r2SCAN predicts that monoclinic NbTeSCl₂ in #8 has a net magnetic moment of 0.0 μB per atom.